Calculated properties

Compound, Theory, Remark, Result
film of zinc (0001) on BaZrN2 (001), r2SCAN+rVV10 with HSE06 band edges, this method failed a lab check: a barrier's change between two metals on one substrate, electron barrier 1.16 eV; hole barrier 0.822 eV
"film of PtCoO2 (0001) on polar orthorhombic zirconia (110), fit 2", r2SCAN+rVV10 with HSE06 band edges, this method failed a lab check: a barrier's change between two metals on one substrate, electron barrier 2.67 eV; hole barrier 2.83 eV
film of nickel subsulfide (10-11) on AgLaOS (102), r2SCAN+rVV10 with HSE06 band edges, this method failed a lab check: a barrier's change between two metals on one substrate, electron barrier 1.18 eV; hole barrier 1.21 eV
film of ScPt3 (100) on iron disilicide (110), r2SCAN+rVV10 with HSE06 band edges, this method failed a lab check: a barrier's change between two metals on one substrate, electron barrier 1.28 eV; hole barrier 0.345 eV
monolayer zirconium disulfide on a lead (110) electrode, r2SCAN+rVV10 with HSE06 band edges, "this method failed a lab check: a barrier's change between two contacts, against spectra", electron barrier 0.285 eV; hole barrier 1.70 eV
film of TaNi3 (010) on cubic hafnium oxide (111), r2SCAN+rVV10 with HSE06 band edges, this method failed a lab check: a barrier's change between two metals on one substrate, electron barrier 1.31 eV; hole barrier 4.12 eV
film of Pd3Te2 (110) on AgCd2GaS4 (010), r2SCAN+rVV10 with HSE06 band edges, this method failed a lab check: a barrier's change between two metals on one substrate, electron barrier 1.23 eV; hole barrier 1.00 eV
film of chromium aluminum carbide (0001) on Cu2CdSnTe4 (101), r2SCAN+rVV10 with HSE06 band edges, this method failed a lab check: a barrier's change between two metals on one substrate, electron barrier 0.551 eV; hole barrier -0.0384 eV
P4/nmm ZrSiS(001) on R3m GeTe(11-20), r2SCAN+rVV10 with HSE06 band edges, this method failed a lab check: a barrier's change between two metals on one substrate, electron barrier 0.659 eV
film of trinickel phosphide (110) on silicon (110), r2SCAN+rVV10 with HSE06 band edges, this method failed a lab check: a barrier's change between two metals on one substrate, electron barrier 0.538 eV; hole barrier 0.578 eV
cadmium telluride (110)/iridium monosilicide interface, r2SCAN with HSE06 band edges, this method failed a lab check: a barrier's change between two contacts on one III–V crystal; this method failed a lab check: a barrier's change between two nitrides or other such compounds on Si or Ge, electron barrier 0.155 eV; hole barrier 1.09 eV
film of cubic lanthanum (100) on copper gallium diselenide (101), r2SCAN+rVV10 with HSE06 band edges, this method failed a lab check: a barrier's change between two metals on one substrate, electron barrier 0.00519 eV; hole barrier 1.36 eV
molybdenum (110) deposited on orthorhombic perovskite-type sodium tantalate (001), r2SCAN+rVV10 with HSE06 band edges, -, electron barrier 0.173 eV
film of iridium (110) on BaAu2O4 (112), r2SCAN+rVV10 with HSE06 band edges, this method failed a lab check: a barrier's change between two metals on one substrate, electron barrier 1.47 eV; hole barrier 1.53 eV
film of hexagonal cobalt (10-10) on KTbS2 (10-11), r2SCAN+rVV10 with HSE06 band edges, this method failed a lab check: a barrier's change between two metals on one substrate; 4f levels left out, electron barrier 0.932 eV; hole barrier 2.21 eV
monolayer gallium selenide on a rhodium (110) electrode, r2SCAN+rVV10 with HSE06 band edges, "this method failed a lab check: a barrier's change between two contacts, against spectra", electron barrier 1.01 eV; hole barrier 1.98 eV
film of niobium (110) on sodium arsenide (0001), r2SCAN+rVV10 with HSE06 band edges, this method failed a lab check: a barrier's change between two metals on one substrate, electron barrier -0.242 eV; hole barrier 0.958 eV
film of neodymium monosulfide (100) on titanium dioxide (100) [P42/mnm], r2SCAN+rVV10 with HSE06 band edges, this method failed a lab check: a barrier's change between two metals on one substrate; 4f levels left out, electron barrier 0.469 eV; hole barrier 2.91 eV
film of YPt3 (100) on strontium hydride (011), r2SCAN+rVV10 with HSE06 band edges, this method failed a lab check: a barrier's change between two metals on one substrate, electron barrier 1.05 eV; hole barrier 3.16 eV
film of palladium (110) on strontium pyroniobate (010), r2SCAN+rVV10 with HSE06 band edges, this method failed a lab check: a barrier's change between two metals on one substrate, electron barrier 0.280 eV; hole barrier 3.77 eV
"film of VIr3 (100) on strontium titanate (110), fit 3", r2SCAN+rVV10 with HSE06 band edges, this method failed a lab check: a barrier's change between two metals on one substrate, electron barrier 0.263 eV; hole barrier 3.07 eV
Al0.7Sn0.3ON0.43 in contact with gallium nitride, r2SCAN with hybrid band edges, a learned potential made the glass; this method failed a lab check: barrier for electrons, electron barrier 0.173 eV
beryllium telluride (001)/Pt2Ge interface, r2SCAN with HSE06 band edges, this method failed a lab check: a barrier's change between two contacts on one III–V crystal; this method failed a lab check: a barrier's change between two nitrides or other such compounds on Si or Ge, electron barrier 1.97 eV; hole barrier 0.443 eV
gallium antimonide (100)/nickel disilicide interface, r2SCAN with HSE06 band edges, this method failed a lab check: a barrier's change between two contacts on one III–V crystal; this method failed a lab check: a barrier's change between two nitrides or other such compounds on Si or Ge, electron barrier 0.400 eV; hole barrier 0.138 eV